DFT results

OsPt2 (Immm, No. 71) by r2SCAN (remark: doubtful: it includes the strain energy of another functional's geometry) => formation energy 0.16 eV/atom